1. ScSi (Cmcm), interstitial Sc, in an open site, not as a dumbbell, lowest such form found: r2SCAN + dilute-defect thermodynamics with r2SCAN vibrations (remark: not checked against measurements) log10 of the equilibrium concentration per lattice site at 400 °C (stoichiometric crystal) -41.2, log10 of the equilibrium concentration per lattice site at 400 °C (0.2 at.% excess Sc) -28.5, log10 of the equilibrium concentration per lattice site at 400 °C (0.2 at.% excess Si) -50.1
2. amorphous 4:2:3 indium-gallium-zinc oxide, O atom (bonded to 2 Ga and 2 Zn at 1.84 to 2.37 Å), defect-free, quenched sample 2: r2SCAN meta-GGA (remark: such values missed their lab check; a learned potential made the glass) quadrupole coupling C_Q of ¹⁷O -3.03 MHz, field-gradient asymmetry η 0.74
3. P63mc ZnO containing 2.6×10²¹ cm⁻³ of Zr_Zn substitutional defects (6.25% of Zn sites), periodic array of neutral dopants, at the undoped r2SCAN lattice, no spin-orbit coupling: HSE06 on r2SCAN geometries (remark: not checked against measurements) number of free electrons per dopant 2, calculated band gap of the undoped host 2.514 eV
4. SiOCH, modeled as methylated amorphous SiO$_{2}$ with 2.8 Si-CH$_{3}$ and 1.4 OH per nm², bis(cyclopentadienyl)ruthenium adsorbed on a full inhibitor layer of butylphosphonic acid (bound by BuPO3H2 + OH* → PC4H10O3* + H2O; 0.7 per nm²), 1.45 nm² cell, gas at 10 Pa: transition-state theory on rev-vdW-DF2//r2SCAN+rVV10 (remark: not checked against measurements; one patch of a glass that a learned potential made; the slab may have a lower form; with estimated vibrations) log10 of the equilibrium fractional coverage by the intact molecule, ignoring reactions (250 °C) -6.8
5. RhH(CO)$_{4}$(ads) → RhH(CO)$_{3}$(ads) + CO(ads) on Rh(111): optB88-vdW//rev-vdW-DF2 (remark: the same calculation in rev-vdW-DF2 missed its lab check; a bond is so stretched that an adsorbate may be little more than its pieces; the barrier may be far too high, as the path may not begin at the reactant's lowest pose; it probably has a faster way to split) activation barrier from the adsorbed reactant 0.28 eV
6. extra H atom at an interstitial site in a stack of monoclinic ZrO$_{2}$(010) between TiN(001) electrodes, 9.2 Å from the electrode's outer plane at interface 2, in the monoclinic ZrO2, 9.2×10¹³ per cm²: LAK (remark: one site in one model; the defect moves or rebonds away from this site; includes a wider rearrangement of the stack; only one void was searched; not checked against measurements) formation energy at the electrode's Fermi level (against H2 molecules) -0.57 eV
7. LiPt (P$\bar{6}$m2, no. 187), r2SCAN structure: HSE06 + Boltzmann transport with a constant mean free path (remark: not checked against measurements) transverse orbital magnetoresistance Δρ/ρ (averaged over three axes, with field times mean free path at 100 T nm) 0.41 %, transverse orbital magnetoresistance Δρ/ρ (averaged over three axes, with field times mean free path at 1000 T nm) 15 %, longitudinal orbital magnetoresistance Δρ/ρ (averaged over three axes, with field times mean free path at 100 T nm) 0.011 %, longitudinal orbital magnetoresistance Δρ/ρ (averaged over three axes, with field times mean free path at 1000 T nm) 0.34 %
8. dissociative attachment process e + CF$_{3}$O → O + CF$_{3}$⁻ in the gas phase, parent molecule: trifluoromethoxy radical: PBE0-D3(BJ)//ωB97X-D3(BJ) (remark: not checked against measurements) thermochemical threshold energy at 0 K 2.67 eV
9. TaN (P$\bar{6}$m2, no. 187), substrate-free layer, 0.76 nm thick, parallel to the (10$\bar{1}$0) plane, 6 atomic layers, unlike faces with the top one Ta-terminated, 300 K, current along [0001]: r2SCAN meta-GGA (remark: not checked against measurements) ballistic conductance per width (Fermi level shifted by -0.2 eV) 3.25 G₀/nm, ballistic conductance per width (Fermi level shifted by -0.1 eV) 3.69 G₀/nm, ballistic conductance per width (Fermi level shifted by +0.1 eV) 4.58 G₀/nm, ballistic conductance per width (Fermi level shifted by +0.2 eV) 4.97 G₀/nm
10. an O vacancy with 2 N in place of 2 O beside it near the interface of amorphous HfO2 on amorphous In3GaZn2O8, 0.1 Å into the amorphous HfO2 from interface 1: HSE06 hybrid DFT (remark: one site in one model; shallow levels aren't counted; the defect moves or rebonds away from this site; includes a wider rearrangement of the stack) stable charge with the Fermi level at the VBM of amorphous In3GaZn2O8 4 e, stable charge with the Fermi level at the CBM of amorphous In3GaZn2O8 0.00 e
11. amorphous In2O3, In atom (bonded to 5 O; 3.76 Å from the defect) at an O vacancy holding two H (charge 0; as two H on metals; the missing O was bonded to 4 In; nearest metals In at 2.0 Å, In at 2.1 Å, In at 2.9 Å, In at 3.2 Å and In at 3.6 Å): r2SCAN meta-GGA (remark: not checked against measurements; a learned potential made the glass; the structure isn't a minimum in HSE06; with the core hole its sign may differ) initial-state In 1s binding-energy shift (relative to its element's mean in the defect-free film) 0.18 eV, initial-state In 1s binding-energy shift (relative to the same atom without the defect) 0.12 eV
12. CH$_{2}$CHCH on Co(0001): rev-vdW-DF2 shortest bond from adsorbate C to surface Co 1.94 Å, shortest bond from adsorbate H to surface Co 1.84 Å, longest C-H bond length within the adsorbate 1.14 Å, longest C-C bond length within the adsorbate 1.46 Å
13. diamond-cubic Ge (Fd-3m), Bi on Ge's site next to a vacancy of Ge, net spin 2 μB at charge -1 and 1 μB at charge -2: r2SCAN meta-GGA (remark: the spin is unsure; depends on the cell's size) mass-weighted displacement ΔQ between the charge states (-1/-2) 2.50 amu^½ Å, largest displacement of an atom between the charge states (-1/-2) 0.13 Å
14. 3C-SiC (F-43m), H on C's site, neutral, 1 unpaired electron, H relaxed off the site, 1e20 defects/cm³: HSE06 (partly with r2SCAN force constants) + T-matrix and Boltzmann transport (remark: the same calculation in r2SCAN missed its lab check; leaves out scattering by the defect's spin or reorientation; may not be converged in the phonon mesh; from a small supercell, whose images affect the defect strongly) lattice thermal conductivity at 300 K (with only the defect's mass change) 511 W/(m K), lattice thermal conductivity at 300 K (with only the defect's force-constant change) 178 W/(m K)
15. the reaction Ir(EtCp)(cod)(g) + 30 H2O(g) → Ir(s) + 15 CO2(g) + 81/2 H2(g), cod: 1,5-cyclooctadiene: optB88-vdW//rev-vdW-DF2 (remark: this method missed its lab check, putting depositions too far uphill) electronic reaction energy 12.70 eV, reaction free energy with each gas at 1 bar (200 °C) -7.29 eV, reaction free energy with each gas at 1 bar (300 °C) -9.95 eV, reaction free energy with each gas at 1 bar (400 °C) -12.73 eV
16. bare (10$\bar{1}$0) face of GaN, surface Ga atom (bonded to 3 N, and to Cl of the adsorbate; level with the adsorbate-free surface's top heavy atom) beside reacted MoO2Cl2 (split into ClMoO2 (on Ga and N) and Cl (on Ga)), coverage 1.01 per nm²: r2SCAN ΔSCF on r2SCAN+rVV10 geometries (remark: its lab check passed, but had no case like this; its calibration, in a metal, may not carry over; other products may be lower) core-level Ga 2p3/2 binding energy (from the vacuum level of the adsorbate-free surface, calibrated to one measured line) 1122.50 eV